DFT results

With r2SCAN+rVV10, we obtain for InRbCsCl3 (C2/m) a formation energy of -1.81 eV/atom.
With r2SCAN+rVV10, we obtain for Rb5Fr2O2Br3 (I4/mmm) a formation energy of -1.57 eV/atom.
With r2SCAN, we obtain for NbBaF6 (R-3m) a formation energy of -3.66 eV/atom.
With r2SCAN, we obtain for Fe5CaP3 (Cmcm) a formation energy of -0.50 eV/atom.
Calculations on Pt3Sm2Ge5 (Ibam) with r2SCAN yield a formation energy of -0.87 eV/atom.
Calculations on ZnSr2 (Pnma) with r2SCAN yield a formation energy of -0.09 eV/atom.
With r2SCAN+rVV10, we obtain for TlRbGeI4 (I4mm) a formation energy of -0.78 eV/atom.
Calculations on Zn2Ag3Sr2 (C2/m) with r2SCAN yield a formation energy of -0.22 eV/atom.
With r2SCAN+U, we obtain for quadruple perovskite Mn4Cu3LaO12 a formation energy of -1.85 eV/atom.
With r2SCAN+rVV10, we obtain for AlHgTeBr (P3m1) a formation energy of -0.57 eV/atom.
With r2SCAN, we obtain for Co3Zr2 (Immm) a formation energy of -0.18 eV/atom.
Calculations on VCrP4 (Cm) with r2SCAN yield a formation energy of -0.49 eV/atom.
Calculations on MoLaB3 (P2_1/m) with r2SCAN yield a formation energy of -0.45 eV/atom.
With r2SCAN+rVV10, we obtain for RbSCl3 (P-1) a formation energy of -1.04 eV/atom.
With r2SCAN+U, we obtain for Pd3NiK2F12 (P1) a formation energy of -1.98 eV/atom.
Calculations on CrRh2O6 (P42/mnm) with r2SCAN yield a formation energy of -1.37 eV/atom.
With r2SCAN+rVV10, we obtain for Ag4RbCl7 (Immm) a formation energy of -0.94 eV/atom.
Calculations on C6H20BGaO (P-1) with r2SCAN+rVV10 yield a formation energy of -0.20 eV/atom.
With r2SCAN, we obtain for Dy3Rh3Ga8 (Immm) a formation energy of -0.79 eV/atom.
Calculations on PtRh3Y2Si4 (P-4m2) with r2SCAN yield a formation energy of -1.12 eV/atom.
With r2SCAN, we obtain for ZnSr2Ge3 (Fmmm) a formation energy of -0.58 eV/atom.
With r2SCAN, we obtain for Cs3LiCd2F9 (P-3m1) a formation energy of -2.62 eV/atom.
With r2SCAN+rVV10, we obtain for Ba5BiI5 (C2/m) a formation energy of -1.71 eV/atom.
Calculations on Au2LaAs2 (I4/mmm) with r2SCAN yield a formation energy of -0.61 eV/atom.